At the PBE level, hexagonal perovskite RbNiCl₃ (-1.5% (0001) biaxial strain) (remark: doubtful) shows a mh* (harmonic average over directions) of 1.618 m0.
At the PBE level, LaYNb₂O₈ (#5) (strained +2.25% in shear between [001] and [010]) (remark: doubtful) shows a mh* (harmonic average over directions) of 1.832 m0.
At the PBEsol level, KLiMn₃O₆ (#5) (external pressure of 8 GPa) (remark: doubtful) shows a mh* (harmonic average over directions) of 6.493 m0.
At the r²SCAN level, TaVO5 (Pm) (at 3 GPa) shows a mh* (harmonic average over directions) of 1.900 m0.
At the PBEsol level, beta-quartz SiO₂ (uniaxial [11̄00] strain of -0.75%) (remark: doubtful) shows a mh* (harmonic average over directions) of 2.716 m0.
According to LDA, Sn₂GeSeTe₂ (#156) (ε_biax = +1% in the (0001) plane, all other strains zero) (remark: doubtful: the gap is so narrow that the bands may be inverted) has a mh* (harmonic average over directions) of 0.176 m0.
According to PBE, PbSc₂TiO₆ (#155) (external pressure of 6 GPa) has a mh* (harmonic average over directions) of 4.489 m0.
According to MS2, alpha-GeSe (uniaxial [001] strain of -4.5%) has a mh* (harmonic average over directions) of 0.245 m0.